Computed values

formula  space group  method  B$_0$ [GPa]
Lu$_3$TaO$_7$  C222$_1$, No. 20  DFT-r2SCAN  160
lithium cobalt phosphate  Cc, No. 9  r2SCAN+U  65
Co10SnB3  Fm-3m  DFT-r2SCAN  224
LiAgTiF$_6$  P$\bar{3}$1c, No. 163  r2SCAN+rVV10  46